formula & method & energy per atom referenced to the Pnma structure [meV per atom] \\
\hline
cubic perovskite O3SrZr & rigid-ion Morse (force field) & 20.89 \\